We ran DFT (PBEsol) on the (100) facet of Cd4BeTe5 [Imm2, no. 44] (8.9 Å slab) and found that its IP is 5.3 eV. We ran DFT (r2SCAN) on Zr10Mo10BC14 [P1] and found that its density of states N(E) averaged over approximately E_F ± 0.4 eV is 0.436 states/eV per atom. We ran hybrid DFT (HSE06) on the neutral O interstitial (O_i) in GaIn2Sb3 [P21, no. 4] (24-atom cell, chemical potentials of the pure elements) (remark: doubtful: it includes the strain energy of another functional's geometry) and found that its formation energy is -1.3 eV. When the (11-20) facet of In4Ag2RhBa [R-3m, no. 166] (9.2 Å slab) is calculated with hybrid DFT (HSE06), the density of states N(E) averaged over approximately E_F ± 0.2 eV is 0.436 states/eV per atom. When Ag2Au8Cr [P-1, no. 2] is calculated with hybrid DFT (HSE06) (remark: not the ground state), the magnetization M is 0.4 Bohr magnetons per atom. When an Ag-for-Sr substitution (Ag_Sr) in orthorhombic strontium tin oxide [Pnma, no. 62] (1/8 substitution) is calculated with DFT (LDA), the cell spin magnetic moment is 1.001 Bohr magnetons and the max. atomic spin moment m_s is 0.334 Bohr magnetons. When Sn substituting for P in Cd2GeSiP4 [I-4] (1 in 20) is calculated with PET-OMat-S (machine-learned potential), the substitution energy E_sub is 1.5 eV. When an As-for-Se substitution (As_Se) in NiAg2Ba2O2Se2 [I4/mmm, no. 139] (1/8 substitution) is calculated with HISS (remark: doubtful: the run may have ended in a false, metastable or unconverged electronic or spin state), the cell spin magnetic moment is 5 Bohr magnetons. We ran DFT (PBEsol) on the neutral Ag vacancy (V_Ag) in Al7AgCa2 [P4mm, no. 99] (periodic cell with 40 atoms) and found that its density of states N(E) averaged over approximately E_F ± 0.4 eV is 0.289 states/eV per atom. When IrCo2Ni [P-6m2] is calculated with hybrid DFT (HSE06), the computed energy gap is 0.0 eV. When a W-for-Ta substitution (W_Ta) in TaHfSe [P4/nmm, no. 129] (1/8 substitution) is calculated with r²SCAN+D3(BJ), the cell length a is 3.465 Å, the cell length c is 9.842 Å, the average bond length at the dopant site (14 nearest neighbors) is 3.078 Å and the relative change in volume per atom is -0.158 %. When the (11-20) facet of NbTa2HfC4 [R3m, no. 160] (4.8 Å slab) is calculated with HISS, the density of states N(E) averaged over approximately E_F ± 0.2 eV is 0.300 states/eV per atom.